DFT results

LuY2BeB5 (space group Amm2, orthorhombic), compare: mixture by RPBE against the same mixture -> RPBE energy relative to the mixture of competing phases 59 meV atom⁻¹
YbMg(CO3)2 (space group R-3, rhombohedral), compare: mixture by RPBE against the same mixture -> RPBE energy relative to the mixture of competing phases -23 meV atom⁻¹
K2Se5 (space group Cmcm, orthorhombic), compare: mixture by RPBE against the same mixture -> RPBE energy relative to the mixture of competing phases 13 meV atom⁻¹
Li3Cu2SbO6 (space group C2/c, monoclinic), compare: mixture by RPBE against the same mixture relaxed again -> RPBE energy relative to the mixture of competing phases 38 meV atom⁻¹
Sr(N3)2 (space group Fddd, orthorhombic), compare: mixture by RPBE against the same mixture -> RPBE energy relative to the mixture of competing phases 109 meV atom⁻¹
Co3B (space group Pnma, orthorhombic), compare: mixture by RPBE against the same mixture -> RPBE energy relative to the mixture of competing phases 16 meV atom⁻¹
Mo6IrSi (space group Pm-3), compare: mixture by RPBE against the same mixture -> RPBE energy relative to the mixture of competing phases 22 meV atom⁻¹
SrPd9As2P3 (space group P6_3/mmc, hexagonal), compare: mixture by RPBE against the same mixture -> RPBE energy relative to the mixture of competing phases 23 meV atom⁻¹
Ti2B2O (space group P-6m2, hexagonal), compare: mixture by RPBE against the same mixture -> RPBE energy relative to the mixture of competing phases 59 meV atom⁻¹